Calculations on bromine transfer from adsorbed SiHBr to the Si-terminated (101̄1) surface of hexagonal MoSi₂ to form adsorbed SiH with optB88-vdW//rev-vdW-DF2 (remark: not checked against measurements; the surface itself rearranges) yield a Δ_rE for separately adsorbed species of -0.47 eV. Calculations on Bi at the fcc Au Σ9 (221)[11̄0] symmetric tilt GB (areal solute density 1/0.77 nm⁻²) with DFT (r2SCAN) (remark: only its sign was checked against measurements) yield a Δ(2γ_int) per solute atom in the Rice-Wang model, solute in the as-cleaved position (negative = embrittling) of -0.65 eV and an areal change in separation energy caused by the solute, with no solute rearrangement to other sites on the fracture surface of -0.14 J m⁻². With DFT (LDA), we obtain for a van der Waals stack of 5 WSe₂ sheets in the order AbA, BaB, AcA, BaB, AbA (stacking notation starts at the bottom, capitals mark anions) (remark: not checked against measurements) an interlayer distance between the facing atomic planes of layers 1 and 2 from the bottom of 3.066 Å, an interlayer distance between the facing atomic planes of layers 2 and 3 from the bottom of 3.090 Å, an interlayer distance between the facing atomic planes of layers 3 and 4 from the bottom of 3.090 Å and an interlayer distance between the facing atomic planes of layers 4 and 5 from the bottom of 3.066 Å. Calculations on the Tc–Lu pair (neutral atoms, isolated) (lowest-energy electronic solution found, classical scattering integral over the repulsive part of the pair potential, energy as E_CM) with scalar-relativistic CCSD(T) (remark: not checked against measurements; less sure, as one determinant describes the pair poorly) yield a momentum-transfer cross section at 100 eV of 4.60 Å², a momentum-transfer cross section at 300 eV of 3.11 Å², a momentum-transfer cross section at 1000 eV of 1.86 Å² and a momentum-transfer cross section at 3000 eV of 1.05 Å². Calculations on cleavage through a sheet of Se on Co sites in the (0001) plane of Co [P63/mmc] (4.78 Se per nm² or 1 per 4 primitive cells of the plane, neutral cell, cut between atomic planes 1.98 Å apart) with DFT-PBEsol yield a decohesion stress at 2.2 Å opening without atomic relaxation of 4.34 GPa. Calculations on a Si vacancy in CoSi [#198] with DFT (r2SCAN) (remark: not checked against measurements) yield an activation volume for migration of 3.1 Å³ and a magnitude of the imaginary frequency at the saddle point of 3.4 THz. With TASK on r2SCAN geometries, we obtain for silicon-doped InP (F-43m) with a dopant concentration of 7.3×10²⁰ atoms/cm³ (3.7% of the indium replaced) (ordered neutral dopants, r2SCAN+rVV10 lattice parameters of the pristine host, spin-orbit coupling neglected) (remark: the same calculation in HSE06 missed its lab check) a BM shift (undoped host, RBA, same electron density n) of 0.842 eV, a Drude effective mass of the dopant-free host with as many conduction electrons, modelled with rigid bands of 0.289 m_0 and an unscreened plasma energy of the undoped host in the rigid-band approximation at the same electron concentration of 1.86 eV. Calculations on the gas-phase dissociative electron attachment e⁻ + SiH(NH2)3 → SiH(NH2)2 + NH2⁻ with r2SCAN-D4//ωB97X-D3(BJ) (remark: not checked against measurements) yield a thermodynamic threshold (T = 0 K) of 3.89 eV. With DFT (r2SCAN), we obtain for Li on Hf's site in HfO2 [Pca21] (remark: the spin is unsure) an unpaired electron number in the q = 0 state of 1, an unpaired electron number in the q = -1 state of 0.0, an unpaired electron number in the q = -3 state of 0.0 and a local magnetic moment on the Li atom in charge state 0, within its PAW sphere of 0.00 μB. With PBE0-D3(BJ)//ωB97X-D3(BJ), we obtain for the reaction W(NO)(g) + e⁻ → W⁺(g) + NO(g) + 2e⁻ (remark: not checked against measurements; a ground state's spin is unsure) a thermodynamic threshold (T = 0 K) of 10.89 eV. Calculations on the decomposition step of surface-bound cyclic CH(CH₂CH₃)CH₂CH₂CH₂CH₂ to cyclic C(CH₂CH₃)CH₂CH₂CH₂CH₂ plus adsorbed H on Ru(0001) with r2SCAN+rVV10//rev-vdW-DF2 (remark: the same calculation in rev-vdW-DF2 missed its lab check) yield a forward barrier E_a,fwd, referenced to the adsorbed reactant of 0.79 eV and an E_TS relative to the gas-phase reactant of -0.28 eV. Calculations on the reaction O-H* + MoO2Cl2 → O-MoO2Cl* + HCl at a full inhibitor layer of trimethoxy(propyl)silane (bound by Si(nPr)(OMe)3 + H* → SiC5H13O2* + CH4O; 1.8 per nm²) on TiN(111) surface with a full O monolayer at bulk-continuation N sites, one in three O present as O-H (1.62 nm² slab cell, gas phase at 10 Pa) with transition-state theory on r2SCAN+rVV10 (remark: not checked against measurements; from a constrained structure, not a true saddle; other bonds change too; the adsorbed precursor is ionized, so this holds only at about one per cell; the products lie above the transition state; with estimated vibrations) yield an Arrhenius activation energy E_a with the adsorbed state as initial state, T = 400 °C of 0.21 eV, a log10 A (s⁻¹), reaction from the adsorbed state, 400 °C of 12.0 and a log10[k(400 °C)/s⁻¹] for the adsorbed precursor state reacting of 10.4. With r2SCAN+rVV10, we obtain for the etch step (*Ge)2(*GeH)GeF + HF(g) + NH3(g) → (*Ge)(*GeH)GeF2 + *GeH + NH3(g) (HF breaking the Ge-Ge back bond, with NH3 as the proton's relay) on H-terminated Ge(100)-(2×1) (one H per dimer atom) (simulation cell of 1.28 nm²) (remark: not checked against measurements) a combined adsorption energy E_ads of both molecules in the pre-reaction complex (negative if favourable) of -1.27 eV, an energy of the separated products relative to the separated reactants of -0.01 eV, a reaction energy from separated reactants to adsorbed products of -0.36 eV and a desorption energy of the gas-phase product of 0.35 eV. With HSE06 ΔSCF on r2SCAN geometries, we obtain for a Ga atom (neighbours O at 1.82, 1.90, 1.99, 2.00 and 2.01 Å; nearest metal Ga at 2.89 Å; 2.43 Å from the defect) at interstitial H (charge +1; as a hydroxyl; nearest metals Ga at 2.4 Å, Ga at 2.5 Å, Ga at 2.6 Å, Ga at 2.6 Å and Ga at 2.7 Å) in Ga₂O₃ (amorphous) (remark: not checked against measurements; a learned potential made the glass; without the cell's charged background, about 0.2 eV higher per unit of positive charge) a Ga 2p core-level binding energy shift relative to the Ga average in the defect-free film of 0.42 eV. With DFT (r2SCAN), we obtain for Ba₂Cd₃Bi₄ [#64] (axes a < c < b) (remark: without dispersion, so weakly bound layers or chains may lie too far apart) a length of lattice vector a of 7.023 Å, a b lattice parameter of 17.609 Å and a c of 9.391 Å. With rev-vdW-DF2, we obtain for Al(CH3)2 adsorbed on Al-terminated θ-CuAl2(001) precovered with 15.7 Al per nm² (1.46 nm² cell) (remark: this method missed its lab check on clean surfaces) a formation energy, ΔE_form, using solid Al, CH₄ gas and H₂ gas as references of 0.66 eV and a coverage-induced change in adsorption energy from the clean surface (positive if weaker) of -0.11 eV. With rev-vdW-DF2, we obtain for acac adsorbed on Ru/Si-terminated CsCl-type RuSi(110) (acac: acetylacetonate) a smallest bond length between O of the adsorbate and Ru of the surface of 2.18 Å, a smallest bond length between C of the adsorbate and Ru of the surface of 2.24 Å, a smallest bond length between O of the adsorbate and Si of the surface of 1.74 Å, a longest carbon-carbon bond length in the adsorbate of 1.51 Å and a max. C-O bond length (adsorbate) of 1.38 Å. With rev-vdW-DF2//r2SCAN+rVV10, we obtain for the reaction Ga (adatom) + In (top layer) → Ga (top layer) + In (adatom) (incorporation of an adatom) on clean InN(112̄0) surface (A = 1.40 nm² per surface cell) (remark: not checked against measurements; includes a rearrangement of the surface) an incorporation energy ΔE (exothermic negative) of -1.14 eV. With DFT-PBEsol, we obtain for wurtzite Zn0.67Mg0.33O with In on 8.33% of the cation sites and compensating vacancies on 4.17% of the cation sites (stress-free, one quasi-random Zn26Mg16In4O48 cell, single domain) (remark: not checked against measurements) a C11 of 180 GPa, a C12 of 112 GPa, a C13 of 91 GPa, a C33 of 103 GPa and a C44 of 42 GPa. Calculations on Cl-doped amorphous In-Ga-O (one Cl_O, In:Ga = 1:1) (mean over sites, Fermi level at the conduction band minimum, against ½Cl₂ and ½O₂) with hybrid DFT (HSE06) (remark: a learned potential made the glass; not checked against measurements) yield a formation energy at charge +1 of 2.15 eV. With LAK on r2SCAN geometries, we obtain for an O atom (bonded to 4 In; to 3 In without the defect; 3.45 Å from the defect) at interstitial H (charge -1; as a hydroxyl; nearest metals In at 2.6 Å, In at 2.7 Å, In at 2.7 Å, In at 2.8 Å and In at 2.9 Å) in amorphous In-Ga-Zn oxide (In:Ga:Zn = 10:1:1) (remark: such values missed their lab check; a learned potential made the glass; it may ionize in a larger cell; metals trap two of the electrons, and in HSE06 such forms are almost never as stable as charge +1) a ¹⁷O C_Q of -2.27 MHz. Calculations on a Si atom (bonded to 4 O at 1.61 to 1.63 Å; 4.9 Å from the defect's centre; 5.0 Å into the amorphous SiO2 from the interface) at a Si dangling bond (backed by three O) (charge 0; spin moment 1 μB; 4.3 Å into the amorphous SiO2 from the interface) in a stack of SiO₂-capped Si₀.₇₅Ge₀.₂₅(110) pseudomorphically strained to silicon with r2SCAN ΔSCF on HSE06 geometries (remark: atoms' shifts narrowly missed their lab check; one small model of the interface; the mean of any spin-split line; the frozen core made Si's shifts 12% too large in test molecules) yield a Si 2p BE shift vs. the same atom without the defect of 0.00 eV. With ωB97M-V//ωB97X-D3(BJ), we obtain for the reactant complex of the gas-phase protolysis Cu(acac)2 + HCOOH → Cu(HCOO)(acac) + Hacac (doublet; Hacac: acetylacetone (enol), acac: acetylacetonate) (remark: not checked against measurements) an enthalpy change from the free reactants at 298 K of -53.7 kJ mol⁻¹. Calculations on an O atom (bonded to 1 In, 2 Ga and 1 Zn; 3.93 Å from the defect) at an O vacancy holding one H (charge +1; as H on metal; the missing O was bonded to 3 Ga; nearest metals Ga at 1.9 Å, Ga at 2.3 Å, Ga at 2.3 Å, Zn at 2.5 Å and Ga at 3.4 Å) in amorphous InGaZnO_x (In/Ga/Zn molar ratio 1/2/1) with DFT (r2SCAN) (remark: such values missed their lab check; a learned potential made the glass) yield a ¹⁷O C_Q of 3.11 MHz and an asymmetry parameter η of the electric field gradient tensor of 0.23. With LAK on r2SCAN geometries, we obtain for an In atom (bonded to 5 O; to 6 O without the defect; 3.49 Å from the defect) at an O vacancy holding two H (charge 0; as two H on metals; the missing O was bonded to 1 In, 1 Ga and 2 Zn; nearest metals Zn at 1.9 Å, Ga at 1.9 Å, Zn at 2.2 Å, In at 2.8 Å and Ga at 3.4 Å) in amorphous InGaZnO_x (In/Ga/Zn molar ratio 3/1/2) (remark: such values missed their lab check, which had only other elements; a learned potential made the glass) a ¹¹⁵In quadrupole coupling C_Q (eQV_zz/h) of 319 MHz. With r2SCAN+rVV10, we obtain for an In atom (bonded to 3 C, and to Al and 2 Ru of the surface) of intact adsorbed InMe3 on bare RuAl(110) surface (adsorbed at an areal density of 1.00/nm²) (remark: at best metastable, as a reacted form is lower) a length of the shortest indium–carbon bond of 2.18 Å, a maximum In–C bond length of 2.26 Å, an In(adsorbate)-Al(surface) bond distance of 2.68 Å, a length of the shortest bond from indium to surface ruthenium of 3.00 Å, a length of the longest bond from indium to surface ruthenium of 3.01 Å and a vertical offset Δz from the highest non-H atom of the pre-adsorption surface of 2.3 Å. With RPBE//r2SCAN+rVV10, we obtain for the removal of one surface atom as SiF2(g) on Si(111):Cl, one Cl on each top Si atom, after substituting F for 7.8 Cl per nm² (surface area of 1.15 nm² per cell) (remark: not checked against measurements; an upper bound; its electronic state is in doubt) a removal energy at the easiest site found, with any ligands taken from the surface of 3.93 eV. With TASK, we obtain for a near-interface Si vacancy in HfO₂/Si(001) (Si side of interface 1 (upper Si(001) face adjoining HfO₂), depth 1.7 Å, site with 4 Si neighbors) (remark: one site in one model; includes a wider rearrangement of the stack; not converged with the cell's size; the same calculation in HSE06 missed its lab check) an E_t − E_v (+1/-1), Si of 0.89 eV. Calculations on a substitutional ruthenium impurity on a host site 0.7 Å below the stepped (211) face of rhodium with BEEF-vdW on rescaled rev-vdW-DF2 geometries (remark: the same calculation in rev-vdW-DF2 missed its lab check on pure metals) yield a formation energy of substitutional Ru on the Rh site (referenced to the elemental solids) of 0.26 eV and a ΔE_seg (this site minus the equivalent site at 4.5 Å depth) of 0.21 eV. Calculations on gaseous NbF4Cl (name: chlorotetrafluoroniobium) with B2GP-PLYP-D3(BJ)//ωB97X-D3(BJ) (remark: not checked against measurements) yield a vertical ionisation energy (VIE) of 12.97 eV, an adiabatic IE of 11.22 eV, a vertical electron affinity (VEA) of 1.58 eV, an adiabatic electron affinity of 2.31 eV and an E(neutral) − E(anion) at the anion's equilibrium geometry of 2.88 eV. Calculations on solid Y(C12H19N2)(C5H5)2 (C12H19N2 has SMILES CC(C)N=C([N-]C(C)C)C1=CC=CC1) (molecular solid, P21/c, 4 f.u. per primitive cell) with PBE0-D4//rev-vdW-DF2 (remark: the same calculation in rev-vdW-DF2 missed its lab check on differences between like compounds) yield an electronic sublimation energy (no vibrational corrections) of 118.7 kJ mol⁻¹, an enthalpy of sublimation at 298 K, estimated as the static sublimation energy minus 2RT of 113.7 kJ mol⁻¹ and a D4 dispersion contribution to the static sublimation energy of 128.6 kJ mol⁻¹. With transition-state theory on r2SCAN+rVV10, we obtain for the reaction La-O + H2O → La-OH + H-O of one molecule with one La-O bond in amorphous phase of La₂Si₂O₇ (for one 2.16 Å La–O bond chosen for its low-energy transition state, attacked La coordinated by 6 O, leaving O by 3 La, La–O–La angles 127° and 138° to that bond) (remark: not checked against measurements; a learned potential made the glass; other bonds change too; the attacked bond doesn't fully break; a higher saddle may lie on the way; no tunnelling or back reaction) a log10 of the attempt frequency in s⁻¹ at 25 °C, including the zero-point energy factor of 14.9, a log10 of the attempt frequency in s⁻¹ at 400 °C, including the zero-point energy factor of 14.0 and a log10 of the attempt frequency in s⁻¹ at 900 °C, including the zero-point energy factor of 13.8.